LaYO3 (space group Ibca), (111) surface / r2SCAN / VBM depth below vacuum 5.08 eV
LuWO4(11-1) slab (space group P2/c) / r2SCAN+U+rVV10 / VBM depth below vacuum 5.11 eV
Ca2NiIrO6(010) slab (space group P21/c) / r2SCAN / VBM depth below vacuum 5.78 eV
wurtzite-stannite copper zinc germanium sulfide(010) slab / r2SCAN+rVV10 / VBM depth below vacuum 5.07 eV
bismuth selenide (Bi2Se3) (space group C2/m), (001) face / r2SCAN+rVV10 / VBM depth below vacuum 5.93 eV
nickel orthosilicate olivine(100) slab / r2SCAN+U / VBM depth below vacuum 5.63 eV
CuAu-ordered InGaP2(112) slab / r2SCAN / VBM depth below vacuum 5.45 eV
CuMg2IrO6(111) slab (space group P21/c) / r2SCAN / VBM depth below vacuum 6.12 eV